First-principles data

SnPbGe2 [P-4m2], (110) biaxial strain, ε = -1.5% by DFT-PBEsol → ε_zz (z normal to the (110) plane) 1.491 %
GaAlP2 [P-4m2], +2.4% biaxial strain in the (110) plane by DFT-PBEsol → ε_zz (z normal to the (110) plane) -2.375 %
Ti4CoNiCu2 [P4mm], (110) biaxial strain, ε = +3.6% by DFT-PBE → ε_zz (z normal to the (110) plane) -2.836 %
La3In4Ge [I4/mcm], -0.75% biaxial strain in the (110) plane by DFT-PBEsol → ε_zz (z normal to the (110) plane) 1.091 %
Ta3Ga2 [P4/mbm], +2% biaxial strain in the (110) plane by DFT-PBE → ε_zz (z normal to the (110) plane) -1.452 %
ScAlN2 [P4/mmm], -1% biaxial strain in the (110) plane by DFT-PBE → ε_zz (z normal to the (110) plane) 0.672 %
TiNbN2 [P4/mmm], (110) biaxial strain, ε = +0.8% by DFT-r2SCAN → ε_zz (z normal to the (110) plane) -0.308 %
K2NiF4-type Sr2VO4, (110) biaxial strain, ε = +0.75% by DFT-r2SCAN → ε_zz (z normal to the (110) plane) -0.492 %
Ba2SnTiO6 [P4/mmm], -3% biaxial strain in the (110) plane by DFT-PBEsol → ε_zz (z normal to the (110) plane) 2.207 %
HfWO4 [P4/mmm], (110) biaxial strain, ε = +2% by DFT-PBEsol → ε_zz (z normal to the (110) plane) -1.295 %
ordered Hf0.5Zr0.5SiO4 [I-4m2], (110) biaxial strain, ε = -2% by DFT-PBEsol → ε_zz (z normal to the (110) plane) 2.393 %
LiMg14SbO16 [P4/mmm], +0.75% biaxial strain in the (110) plane by DFT-PBEsol → ε_zz (z normal to the (110) plane) -0.371 %